Computed values

1. amorphous SiO2 with 4.1 OH per nm², reaction O-H* + SiMe2Cl2 → O-SiMe2Cl* + HCl (first ligand exchange), 1.45 nm² cell: transition-state theory on r2SCAN+rVV10 (remark: this method missed its lab check on barriers; one patch of a glass that a learned potential made) log10(r/s⁻¹) per free site from the gas at 1 Torr and 100 °C -6.8, log10(r/s⁻¹) per free site from the gas at 1 Torr and 200 °C -5.3, log10(r/s⁻¹) per free site from the gas at 1 Torr and 300 °C -4.3, log10(r/s⁻¹) per free site from the gas at 1 Torr and 400 °C -3.6, log10(k/s⁻¹) from the adsorbed state at 100 °C -5.4, log10(k/s⁻¹) from the adsorbed state at 200 °C -1.8